NbCl⁺ → Cl⁺ + Nb (gas phase); ωB97M-V//ωB97X-D3(BJ) (remark: not checked against measurements); fragmentation energy at 0 K 10.35 eV
thermal ALD of Al3Sc on Al/Sc-terminated Al3Sc(111) from Sc(Me-amd)Cp2, then Al(CH3)3, then H2, doses: 10 Pa for 2 s then 100 Pa for 10 s then 100 Pa for 10 s, with 5 s purges, Me-amd: N,N'-dimethylacetamidinate; a mean-field microkinetic model on rev-vdW-DF2 (worse than guessing on published processes) (remark: this model missed its lab check; the model has no sink for the precursor's carbon, so any that stays limits growth; saturation is unsure, as dense layers rebuild the surface; the cycles deposit an excess of the co-reactant's metal, with solid AlN favoured; the co-reactant alone keeps depositing its own metal); net areal density of Al atoms added per cycle at 400 °C 4.0 atoms/nm²; net areal density of Sc atoms added per cycle at 400 °C 0.022 atoms/nm²
dipolar dissociation (DD) channel e⁻ + SnH(NH2) → [NH2]⁻ + [SnH]⁺ + e⁻ (gas phase); ωB97M-V//ωB97X-D3(BJ) (remark: not checked against measurements); thermodynamic threshold energy at 0 K 9.77 eV
H loss from cyclo[C(CHCH2)CHCH(O)CHCHCH]* to the surface, giving cyclo[C(CCH2)CHCH(O)CHCHCH]* + H*, on Mo(111); optB88-vdW//rev-vdW-DF2 (remark: not checked against measurements); reaction energy for separately adsorbed reactants and products 0.08 eV